Simulation summary

Q: What does r²SCAN give for Li<sub>2</sub>SrSnTe<sub>3</sub>Se (No. 8)?
A: The volume is 30.8 Å³/atom.

Task: estimate the SevenNet-0 (machine-learned potential) result for V<sub>3</sub>Cu<sub>2</sub> (No. 139).
Answer: lowest optical phonon at the zone centre (negative if imaginary) 109.1 cm⁻¹